{"formula": "4H-polytype SiC, (0001) surface with bilayer steps, remaining dangling bonds terminated by H", "case": "reaction SiH2Cl2(g) → SiH2Cl* + Cl* (dissociative adsorption; SiH2Cl goes to the C atom and Cl to the Si atom) at an atom of a step's edge and a top atom bonded to it (bare C and bare Si), lateral cell area of 2.62 nm²", "xc": "RPBE//r²SCAN+rVV10", "remark": "not checked against measurements", "reactant adsorption energy (negative if bound) [eV]": 0.11, "product energy referenced to the separated reactants [eV]": -1.55}
{"formula": "gaseous Si(CH2)(CH3)2(N(CH3)2)", "xc": "ωB97X-D3(BJ)", "molecular dipole moment [D]": 0.34}